Calculated properties

crystal; space group; case; theory; remark; N(E) within ~0.4 eV of EF [states/eV per atom]
Al2 Co1 Rh1; Fm-3m; Ga(Co) center, site fraction 1/8; mBEEF; -; 0.465
Ca1 P3 Rh4; P4/mmm; V(Rh)⁰ center, periodic cell with 32 atoms; optB88-vdW; -; 0.392
B2 PdAl; Pm-3m; Sn(Pd) center, site fraction 1/16; r2SCAN-L; -; 0.289
Al3 Nb1 Ru6 Ti2; C2/m; V(Al)⁰ center (site 2 of 2), periodic cell with 24 atoms; r2SCAN+rVV10; -; 0.756
Pt1 Y2; Pnma; Al(Pt) center, site fraction 1/8; HSE06; -; 0.742
Zr4PtAg; P4/mmm; -; r2SCAN+SOC; -; 0.590
Y3ZnN; Cmcm; (100) surface, 7.0 Å film; LDA; -; 0.750
La3Y5S8; R-3m; neutral S vacancy (next to 3 La and 3 Y), 32-atom cell; HSEsol; -; 0.408
Hf1 Nb1 O4; P-42₁m; V(Nb)⁰ center, periodic cell with 24 atoms; HISS+SOC; doubtful: a missing or small moment may come from starting with too little spin, or none; 0.238
Ag4 Au1 In7; Amm2; Au(In)⁰ center (10-fold site), periodic cell with 24 atoms; HSE06; -; 0.323
Br6 Li1 Rb2 V1; P-3m1; Va(Br)⁰ center, periodic cell with 30 atoms; r²SCAN; doubtful: the cells may be in different spin or electronic states, so their differences needn't come from the stated change; 0.181
Pd6 Si4 Zr1; P-6m2; Cd(Pd) center (11-fold site), site fraction 1/36; HSE06; -; 0.298
Mg1 Pd4 Sc1 Sn2; R-3m; V(Mg)⁰ center, periodic cell with 32 atoms; r2SCAN+SOC; -; 0.435
Al6 Ga2 N7 P1; P3m1; V(N)⁰ center (site 6 of 7), periodic cell with 48 atoms; SG4; -; 0.119
NbMo3Se8; P-6m2; As substituting for Se (site 2 of 4), 1 in 24; rev-vdW-DF2; -; 0.369
Al2 Ba1 Sn2; I4/mmm; -; vdW-DF2; -; 0.357